amorphous multicomponent oxide with In, Ga and Zn cations in a mole ratio of 5:1:3, O atom (neighbours Zn at 1.88 Å (which has 3 O), Zn at 2.05 Å (5 O), In at 2.07 Å (4 O); H at 2.26 Å; 2.26 Å from the defect) at an O vacancy holding one H (charge -1; as H on metal; the missing O was bonded to 1 Ga and 2 Zn; nearest metals In at 1.6 Å, In at 1.8 Å, Zn at 1.9 Å, Zn at 3.5 Å and In at 3.6 Å); HSE06 ΔSCF on r²SCAN geometries (remark: not checked against measurements; a learned potential made the glass; it may ionize in a larger cell; metals trap two of the electrons, and in HSE06 such forms are almost never as stable as charge +1; without the cell's charged background, about 0.2 eV higher per unit of positive charge); ΔEB(O 1s) with respect to the pristine-film O average: -1.54 eV